Calculated properties

Formula & Case & Theory & Remark & Result \\
\hline
T-phase (P42/nmc) HfO$_{2}$ (112) film with 8 layers of metal ions and vacuum on both sides & orientation given for a 3.6 × 3.6 × 5.2 Å bulk cell, each surface carrying 3 adsorbed HCl per 36 Å² & r2SCAN+rVV10 & not checked against measurements; it may have no barrier to the lower form; only metastable & CN_eff (cation layer 1 from the surface, two-face average) 7.2; CN_eff (cation layer 2 from the surface, two-face average) 6.2; CN_eff (cation layer 3 from the surface, two-face average) 7.5; CN_eff (cation layer 4 from the surface, two-face average) 6.7 \\
a free-standing (101) film of 5 cation layers cut from tetragonal (P42/nmc) ZrO2 & indexed on a 3.6 × 3.6 × 5.2 Å cell, 1×2 cell, bare & r2SCAN+rVV10 & not checked against measurements & CN_eff (cation layer 1 from the surface, two-face average) 5.6; CN_eff (cation layer 2 from the surface, two-face average) 6.8; CN_eff (cation layer 3 from the surface, two-face average) 6.8 \\
a free-standing (011) film of 6 cation layers cut from polar orthorhombic (Pca21) Hf0.5Zr0.5O2 & polar axis c, Hf and Zr in alternate planes, 1×2 cell, with 1 × (O²⁻ added on the positive face and O²⁻ taken off on the negative face) per 75 Å² cell & r2SCAN+rVV10 & not checked against measurements & ECN of cation layer 1 from the P+ surface 5.2; ECN of cation layer 2 from the P+ surface 6.8; ECN of cation layer 3 from the P+ surface 6.8; ECN of cation layer 4 from the P+ surface 6.2; ECN of cation layer 5 from the P+ surface 6.5; ECN of cation layer 6 from the P+ surface 5.1 \\